Simulation summary

PBE run on Ga2AlSb3 (space group Imm2), +1.2% biaxial strain in the (001) plane finished: E_strained − E_unstrained = 1.976 meV atom⁻¹, average in-plane stress (tensile positive) = 0.886 GPa
PBE run on MgZn3O4 (space group Amm2, orthorhombic) (remark: without LO-TO splitting) finished: ω_max(Γ) = 560 1/cm
PBE run on MnFe (space group Pm-3m, cubic) finished: DOS within ~0.2 eV of E_F = 1.163 states/eV per atom, average v_F = 3.098 10⁵ m/s, spin polarization P close to the Fermi level = 49.31 %, maximum spin magnetic moment on a single atom = 1.661 μ_B
HSE06@PBE run on SrHgPBr (space group Pmm2) finished: calculated band gap = 0.94 eV
SevenNet-l3i5+D3(BJ) (machine-learned potential) run on zirconium diselenide (ZrSe2) (space group P-3m1, trigonal) finished: elastic stiffness coefficient c44 = 13.12 GPa, ν_VRH = 0.268
SCAN run on Sn3Si4C5Ge2 (space group Cm, monoclinic) finished: DOS within ~0.4 eV of E_F = 0.171 states/eV per atom
rev-vdW-DF2 run on TaSnPtS6 (space group P3m1) finished: DOS within ~0.2 eV of E_F = 0.237 states/eV per atom
HSE06 run on Hg2SeS (space group P-4m2, tetragonal) finished: calculated band gap = 0.00 eV
r2SCAN+SOC run on Sc3AlN4 (space group Cmmm) (remark: without LO-TO splitting) finished: ω_max(Γ) = 710 1/cm
PBEsol run on Li2Ga2Se3S (space group Cm, monoclinic), +2% biaxial strain in (001), no Poisson relaxation finished: mean nearest-neighbour distance = 2.364 angstrom, minimum first-shell coordination distance d_min of Ga = 2.281 angstrom, d_max from Ga to its first coordination shell = 2.562 angstrom
rev-vdW-DF2 run on MgSnO2 (space group P4mm) finished: calculated band gap = 1.51 eV
vdW-DF-cx run on 2H-tin disulfide (space group P-3m1, trigonal), (0001) plane strained biaxially by +1% finished: E_strained − E_unstrained = 1.888 meV atom⁻¹, average in-plane stress (tensile positive) = 1.279 GPa
SCAN run on RuNi3Si8 (space group Cmmm, orthorhombic) (remark: doubtful: it includes the strain energy of another functional's geometry) finished: ΔE_f = -0.36 eV atom⁻¹
PBEsol run on In2GaAlN4 (space group Cm, monoclinic) finished: calculated smallest valence-to-conduction band gap at the same k-point = 0.721 eV
rev-vdW-DF2 run on WNbO4 (space group Cmmm, orthorhombic), (001) plane strained biaxially by +4.5% finished: DOS within ~0.2 eV of E_F = 0.512 states/eV per atom, E_strained − E_unstrained = 72.81 meV atom⁻¹, average in-plane stress (tensile positive) = 21.52 GPa
PBE run on Zn2As2O7 (space group C2/m), -2.4% biaxial strain in the (010) plane finished: hole effective mass m_h* harmonically averaged over directions = 1.753 mₑ, E_strained − E_unstrained = 6.584 meV atom⁻¹, average in-plane stress (tensile positive) = -3.316 GPa